Simulation summary

Q: What does r2SCAN+rVV10 give for the reaction H* + Br* → HBr(g) (recombinative desorption) at the two atoms of one dimer (Si-H and Ge-Br) on 2×1-reconstructed Si(001), otherwise H-terminated (2.36 nm² cell) (remark: the saddle may be that of another motion)?
A: The zero-point correction to the activation barrier is -0.06 eV.

Task: estimate the r2SCAN+rVV10 result for the reaction H2O(g) → OH* + H* (dissociative adsorption) at two neighbouring rebonded atoms at a step's foot (bare Si and bare Si) on clean vicinal Si(001)-2×1 with rebonded SB steps (4.73 nm² cell) (remark: the steps were kept buckled, though a level form with spins is lower in some methods).
Answer: zero-point correction to the activation barrier (from the adsorbed state) -0.14 eV, zero-point correction to the transition-state energy (relative to the separated reactants) -0.03 eV and zero-point correction to the adsorption energy before reaction 0.10 eV

Q: What does r2SCAN+rVV10 give for the reaction O-Hf(MeCp)2(OMe)* + H2S → O-Hf(MeCp)2(SH)* + MeOH (co-reactant's ligand exchange; following O-H* + Hf(MeCp)2Me(OMe) → O-Hf(MeCp)2(OMe)* + CH4; the grafted Hf is bonded to one O of the surface) on α-cristobalite SiO₂(101) with 4.9 Q3 silanols (single Si-OH) per nm² (1.63 nm² cell)?
A: The zero-point correction to the activation barrier (from the adsorbed state) is -0.06 eV, the zero-point correction to the transition-state energy (relative to the separated reactants) is 0.01 eV, the zero-point correction to the adsorption energy before reaction is 0.06 eV and the zero-point correction to the reaction energy (from the separated reactants to the separated products) is 0.10 eV.

Task: estimate the r2SCAN+rVV10 result for the etch step (*Ge)3GeCl + MeOH(g) → (*Ge)3Ge(OCH3) + HCl(g) (MeOH replacing Cl) on Cl-terminated Ge(111) (one Cl per surface Ge atom) (1.25 nm² cell).
Answer: zero-point correction to the activation barrier (from the adsorbed state) 0.03 eV, zero-point correction to the transition-state energy (relative to the separated reactants) 0.05 eV, zero-point correction to the adsorption energy before reaction 0.02 eV and zero-point correction to the reaction energy (from the separated reactants to the separated products) -0.11 eV